r²SCAN+U gives SrV2SbO8 (C2/m) a calculated electronic band gap of 0.00 eV.

r2SCAN predicts that Pu3LiCs4O12 (Fmm2) has a calculated electronic band gap of 0.89 eV.

HSE06 gives CdYCsF6 (Imma) a calculated electronic band gap of 6.37 eV.

HSE06 gives Li2HfTiIr2Ge2 (P-4m2) a calculated electronic band gap of 1.80 eV.